DFT results

Calculations on rhombohedral VMnRu4Si2 in R-3m with DFT-r2SCAN yield a principal component of the electric field gradient at the vanadium site of -0.07 ×10²¹ V/m², a V quadrupolar asymmetry parameter ηQ of 0.00, a magnitude of the V quadrupole coupling constant of 0.094 MHz, a highest-frequency V NQR line of 0.020 MHz, a principal component of the electric field gradient at the manganese site of 0.07 ×10²¹ V/m² and a Mn quadrupolar asymmetry parameter ηQ of 0.00.

With DFT-r2SCAN, we obtain for Aurivillius-phase barium bismuth tantalate in I4/mmm a principal component of the electric field gradient at the barium site of 3.42 ×10²¹ V/m², a Ba quadrupolar asymmetry parameter ηQ of 0.00, a magnitude of the Ba quadrupole coupling constant of 19.5 MHz, a highest-frequency Ba NQR line of 9.75 MHz, a principal component of the electric field gradient at the bismuth site of -19.0 ×10²¹ V/m² and a Bi quadrupolar asymmetry parameter ηQ of 0.00.

Calculations on trigonal Cs2CaRuH6 in P-3m1 with DFT-r2SCAN yield a principal component of the electric field gradient at the hydrogen site of 0.78 ×10²¹ V/m², a H quadrupolar asymmetry parameter ηQ of 0.41, a magnitude of the H quadrupole coupling constant of 0.054 MHz and a highest-frequency H NQR line of 0.046 MHz.

With DFT-r2SCAN, we obtain for tetragonal ScCoBN in P4/nmm a principal component of the electric field gradient at the scandium site of -3.26 ×10²¹ V/m², a Sc quadrupolar asymmetry parameter ηQ of 0.00, a magnitude of the Sc quadrupole coupling constant of 17.3 MHz, a highest-frequency Sc NQR line of 3.71 MHz, a principal component of the electric field gradient at the cobalt site of 4.16 ×10²¹ V/m² and a Co quadrupolar asymmetry parameter ηQ of 0.00.

With DFT-r2SCAN, we obtain for hexagonal BaPd3Ag2 in P6/mmm a principal component of the electric field gradient at the barium site of 5.72 ×10²¹ V/m², a Ba quadrupolar asymmetry parameter ηQ of 0.00, a magnitude of the Ba quadrupole coupling constant of 32.6 MHz, a highest-frequency Ba NQR line of 16.3 MHz, a principal component of the electric field gradient at the palladium site of -7.66 ×10²¹ V/m² and a Pd quadrupolar asymmetry parameter ηQ of 0.52.

Calculations on tetragonal Ba2MgAu4Sn3 in P-4m2 with DFT-r2SCAN yield a principal component of the electric field gradient at the barium site of -2.18 ×10²¹ V/m², a Ba quadrupolar asymmetry parameter ηQ of 0.94, a magnitude of the Ba quadrupole coupling constant of 12.5 MHz, a highest-frequency Ba NQR line of 7.09 MHz, a principal component of the electric field gradient at the magnesium site of 1.31 ×10²¹ V/m² and a Mg quadrupolar asymmetry parameter ηQ of 0.00.

With r2SCAN+rVV10, we obtain for C7H5ONS in P21 a principal component of the electric field gradient at the oxygen site of 14.8 ×10²¹ V/m², an O quadrupolar asymmetry parameter ηQ of 0.36, a magnitude of the O quadrupole coupling constant of 9.19 MHz, a highest-frequency O NQR line of 2.69 MHz, a principal component of the electric field gradient at the nitrogen site of -6.17 ×10²¹ V/m² and a N quadrupolar asymmetry parameter ηQ of 0.34.

Calculations on cubic RbLi3Zn4F12 in Im-3 with DFT-r2SCAN yield a principal component of the electric field gradient at the rubidium site of 0.00 ×10²¹ V/m², a principal component of the electric field gradient at the lithium site of 0.29 ×10²¹ V/m², a Li quadrupolar asymmetry parameter ηQ of 0.08, a magnitude of the Li quadrupole coupling constant of 0.281 MHz, a highest-frequency Li NQR line of 0.141 MHz and a principal component of the electric field gradient at the zinc site of 1.46 ×10²¹ V/m².